At the r2SCAN+rVV10 level, CsSbO3 (space group R-3) shows a theoretical density of 5.43 g cm⁻³, an energy above the convex hull of competing phases of 0 meV/atom and an E_coh of 4.19 eV/atom.

According to hybrid DFT (HSE06), SnKOF3 (space group #62) has a volume of 16.4 A^3/atom.

At the DFT (r2SCAN) level, Zr4Ta4C7 (space group I4/mmm) shows a total magnetic moment per atom of 0.00 Bohr magnetons per atom.

At the r2SCANh level, Mg14CuBS16 (space group #8) shows a total magnetic moment per atom of 0.00 Bohr magnetons per atom.

According to DFT (r2SCAN), Pt7Sc (space group #225) has a shear modulus G of 71 GPa and an elastic modulus of 195 GPa.

At the DFT (r2SCAN) level, LiReO4 (space group P42/nmc) shows a computed energy band gap of 4.52 eV.

According to PBE0, Ga2Mg21Ca11Li2O36 (space group #156) has a ΔEf of -2.70 eV/atom.

According to r2SCAN+rVV10, Ca2N (space group R-3m) has a theoretical density of 2.20 g cm⁻³, an energy above the convex hull of competing phases of -78 meV/atom, an E_coh of 4.01 eV/atom and a density of states at the Fermi level of 0.27 per eV per atom.